CaY3 (P-6m2) by DFT (r2SCAN) (remark: the magnetic order is undecided) => maximum on-site magnetic moment 0.34 μB, magnetisation μ_0M 0.02 T, absolute DOS spin polarization at E_F 20 %, min(E_non-FM) − E_FM -8 meV per magnetic atom
Li2Mn5O16Si5 (P1, triclinic) by r²SCAN+U (remark: the magnetic order is undecided) => maximum on-site magnetic moment 4.09 μB, magnetisation μ_0M 0.16 T, min(E_non-FM) − E_FM -41 meV per magnetic atom
O6Sc3V (R-3, rhombohedral) by r²SCAN+U (remark: the magnetic order is undecided) => maximum on-site magnetic moment 1.55 μB, magnetisation μ_0M 0.20 T, min(E_non-FM) − E_FM 0.0 meV per magnetic atom
Sr16V7MoO32 (C2/m) by HSEsol (remark: the magnetic order is undecided) => maximum on-site magnetic moment 1.28 μB, magnetisation μ_0M 0.15 T, min(E_non-FM) − E_FM 2 meV per magnetic atom
Co2InZr2 (P4/mbm, tetragonal) by DFT (r2SCAN) => maximum on-site magnetic moment 1.41 μB, magnetisation μ_0M 0.00 T, absolute DOS spin polarization at E_F 0.00 %, min(E_non-FM) − E_FM -30 meV per magnetic atom
Co2Ni (I4/mmm, tetragonal) by DFT (r2SCAN) => maximum on-site magnetic moment 1.98 μB, magnetisation μ_0M 1.61 T, absolute DOS spin polarization at E_F 64 %, min(E_non-FM) − E_FM 64 meV per magnetic atom
CoO5RuSr (P2_1/c, monoclinic) by r²SCAN+U => maximum on-site magnetic moment 1.78 μB, magnetisation μ_0M 0.00 T, min(E_non-FM) − E_FM -42 meV per magnetic atom
Al3NiZr2 (R-3m, rhombohedral) by r²SCAN+rVV10 => maximum on-site magnetic moment 0.43 μB, magnetisation μ_0M 0.00 T, absolute DOS spin polarization at E_F 0.00 %, min(E_non-FM) − E_FM -11 meV per magnetic atom
Fe6Sn6Tm (P6/mmm, hexagonal) by DFT (r2SCAN) (remark: 4f moments left out) => maximum on-site magnetic moment 2.71 μB, magnetisation μ_0M 0.00 T, absolute DOS spin polarization at E_F 0.00 %, min(E_non-FM) − E_FM -8 meV per magnetic atom
BeCo3Sc2 (R-3m, rhombohedral) by DFT (r2SCAN) => maximum on-site magnetic moment 1.56 μB, magnetisation μ_0M 0.51 T, absolute DOS spin polarization at E_F 9 %, min(E_non-FM) − E_FM 20 meV per magnetic atom
Ba24MnO40Si7 (I-4m2, tetragonal) by r²SCAN0 (remark: the magnetic order is undecided) => maximum on-site magnetic moment 2.37 μB, magnetisation μ_0M 0.03 T
Gd2Hg (I4/mmm, tetragonal) by r²SCAN+rVV10 => maximum on-site magnetic moment 7.47 μB, magnetisation μ_0M 2.24 T, absolute DOS spin polarization at E_F 16 %, min(E_non-FM) − E_FM 42 meV per magnetic atom